Simulation summary

## MoS$_{8}$TaW$_{2}$ (P1), neutral point defect S$_{\mathrm{W}}$ (site 1 of 2), 24-atom cell
r2SCAN+SOC results
density of states within about 0.4 eV of the Fermi energy: 0.157 states/eV per atom

## AsCu$_{3}$Se$_{4}$ (P-43m)
LDA (VWN) results
density of states within about 0.4 eV of the Fermi energy: 0.479 states/eV per atom

## Ir$_{2}$Si (Pnma), point defect Co$_{\mathrm{Si}}$, 1 in 8
hybrid DFT (HSE06) results
density of states within about 0.4 eV of the Fermi energy: 0.277 states/eV per atom
spin polarization near E$_{F}$: 7.89 %
total magnetic moment per cell: 2.701 Bohr magnetons
largest local spin magnetic moment μ$_{spin}$: 2.312 Bohr magnetons

## Cu$_{3}$SbSe$_{4}$ (P-43m), neutral point defect V$_{\mathrm{Cu}}$, 32-atom cell
hybrid DFT (HSE06) results
density of states within about 0.4 eV of the Fermi energy: 0.308 states/eV per atom